First-principles data

With DFT-r2SCAN, we obtain for Ga₂CuIr₂MnTi₂ in P-4m2 a density of states within about 0.2 eV of the Fermi level of 0.289 states/eV per atom.